{"formula": "amorphous Al2O3 with 7.2 OH/nm²", "case": "reaction O-[C4H12NSi]* + MoCl5 → O-MoCl4* + [C4H12NSi]Cl at a full inhibitor layer of bis(dimethylamino)dimethylsilane (bound by SiMe2(NMe2)2 + H* → SiC4H12N* + C2H7N; 1.8 per nm²), A = 1.11 nm² per cell", "xc": "rev-vdW-DF2//r²SCAN+rVV10", "remark": "not checked against measurements; one patch of a glass that a learned potential made; other bonds change too; the slab has a lower form", "reaction energy (from the separated reactants to the adsorbed products) [eV]": -1.07, "reaction energy (from the separated reactants to the separated products) [eV]": -0.74}
{"formula": "HfZrO4 (hafnium zirconate)", "sg": "#7", "case": "Al at the Hf position paired with N at the O position, atomically ordered alloy, global-minimum geometry for each charge state q", "xc": "HSE06", "remark": "the supercell may bias an open shell's anisotropy; not checked against measurements", "change in formation energy at a hydrostatic volume change of -1.5% (charge +3, Fermi level at the valence band top) [meV]": 45, "change in formation energy at a hydrostatic volume change of +1.5% (charge +3, Fermi level at the valence band top) [meV]": -68, "change in formation energy at -2% biaxial strain in the (001) plane (charge +3, Fermi level at the valence band top) [meV]": 108, "change in formation energy at +2% biaxial strain in the (001) plane (charge +3, Fermi level at the valence band top) [meV]": -242, "change in formation energy at -1% strain under uniaxial stress along [100] (charge +3, Fermi level at the valence band top) [meV]": 67, "change in formation energy at +1% strain under uniaxial stress along [100] (charge +3, Fermi level at the valence band top) [meV]": -65}
{"formula": "SrHfO3 in the perovskite structure with 1 Mg and 2 La substituting for Hf and Sr, respectively, per 8 f.u.", "case": "lowest-energy config. found, stress = 0, SG P1, pseudocubic a ≤ b ≤ c, single domain, 0 K, const. strain", "xc": "r²SCAN+rVV10 with PBEsol's Born charges and ε∞", "remark": "this method missed its lab check", "lowest principal static permittivity": 25.3, "middle principal static permittivity": 25.5, "highest principal static permittivity": 29.2}
{"formula": "formation of [Ni(NH3)5(H2O)]²⁺ from [Ni(NH3)4(H2O)2]²⁺ and NH3 in aqueous solution with release of H2O", "xc": "ωB97M-V/C-PCM//B3LYP-D4 with no outer waters", "remark": "the same calculation in ωB97M-V/SMD missed its lab check", "log10 of the binding constant at 25 °C": 3.1}
{"formula": "Ge-O bond breaking by HF(aq) in GeO2 modeled as a Ge(OH)3-OGe(OH)3 cluster", "case": "1 M etchant, 3 more waters treated explicitly, associative channel", "xc": "ωB97M-V/C-PCM//B3LYP-D4", "remark": "this method missed its lab check", "Gibbs energy barrier at 25 °C (largest rise from the reactants or any minimum reached first) [kJ/mol]": 34.0, "log10 of the Eyring rate per bond in s⁻¹ (25 °C, 1 mol/L of etchant)": 6.8}
{"formula": "borophosphosilicate glass (Si28B6P4O75, B:P:Si = 3:2:14)", "case": "reaction P-O + HF → P-F + H-O of one molecule with one P-O bond, one reaction site chosen for a low transition state: 1.56 Å bond, attacked P 4-fold coordinated by O, leaving O linked to 1 P and 1 Si at 147° from the bond", "xc": "r²SCAN+rVV10", "remark": "this method missed its lab check on reaction energies; the glass is a bond-switching model", "reaction energy (from the free gas and the empty glass, negative if favourable) [eV]": -0.55}
{"formula": "solid Rh2(C14H18)(CO)4 (C14H18 has SMILES CC1=C(C)C2=C(C)C(C)=C(C)C2=C1C)", "case": "molecular crystal, SG P21/c, 4 f.u./primitive cell", "xc": "rev-vdW-DF2", "mean Rh-C bond length [Å]": 2.201, "mean bridged Rh-Rh distance [Å]": 2.930, "shortest intermolecular O-H contact [Å]": 2.41, "shortest intermolecular C-H contact [Å]": 2.73, "shortest intermolecular O-C contact [Å]": 3.05, "shortest intermolecular Rh-C contact [Å]": 4.02}
{"formula": "fluorinated β-phase Ga2O3(010) with 11.6 F per square nanometre", "case": "ligand transfer F* + Sn(acac)2 → acac* + SnF(acac), which hands acac to a top Ga atom (originally bonded to 3 F and 2 O), surface area of 1.37 nm² per cell", "xc": "rev-vdW-DF2//r²SCAN+rVV10", "remark": "not checked against measurements; the surface is metastable, as it has a lower form", "reaction energy (from the separated reactants to the separated products) [eV]": -0.93, "reaction energy (from the separated reactants to the separated products, in the surface's lowest form found) [eV]": -1.13}
{"formula": "baddeleyite-type hafnium(IV) oxide", "case": "Mo interstitial, total spin moment of 1 μB in the +5 charge state and 2 μB in the +4 charge state", "xc": "DD-r²SCAN", "remark": "the spin is unsure; an unsure charge correction", "mass-weighted displacement ΔQ between the charge states (+5/+4) [amu^½ Å]": 1.96, "largest displacement of an atom between the charge states (+5/+4) [Å]": 0.10}
{"formula": "the reaction 5 Ta(CH3)3Cl2(g) + 32 SiHCl3(g) → Ta5Si3(s) + 15 SiCl3CH3(g) + 14 SiCl4(g) + 27/2 H2(g) + 5 HCl(g)", "xc": "rev-vdW-DF2", "remark": "this method missed its lab check, putting depositions too far uphill", "electronic reaction energy [eV]": -12.22, "reaction free energy with each gas at 1 bar (200 °C) [eV]": -15.50, "reaction free energy with each gas at 1 bar (300 °C) [eV]": -16.12, "reaction free energy with each gas at 1 bar (400 °C) [eV]": -16.76}
{"formula": "gas-phase reaction Y(OMe)3 + NH3 → Y(NH2)(OMe)2 + MeOH", "xc": "transition-state theory on r²SCAN-D4//ωB97M-V", "remark": "not checked against measurements; the saddle lies below the separated products; the reactants first form a complex; the barrier from the reactants' complex may be much higher", "log10 of the rate per molecule in s⁻¹ under 100 Pa of the co-reactant (200 °C)": -2.1, "log10 of the rate per molecule in s⁻¹ under 100 Pa of the co-reactant (300 °C)": -0.5, "log10 of the rate per molecule in s⁻¹ under 100 Pa of the co-reactant (400 °C)": 0.7}
{"formula": "BaMg4Si3", "sg": "P4/mmm", "case": "r2SCAN structure", "xc": "HSE06 + Boltzmann transport with a constant mean free path", "remark": "not checked against measurements; its Fermi surface is small, so slight doping could change this greatly", "transverse orbital magnetoresistance Δρ/ρ (averaged over three axes, with field times mean free path at 100 T nm) [%]": 3.9, "transverse orbital magnetoresistance Δρ/ρ (averaged over three axes, with field times mean free path at 1000 T nm) [%]": 120, "longitudinal orbital magnetoresistance Δρ/ρ (averaged over three axes, with field times mean free path at 100 T nm) [%]": 0.63, "longitudinal orbital magnetoresistance Δρ/ρ (averaged over three axes, with field times mean free path at 1000 T nm) [%]": 3.2}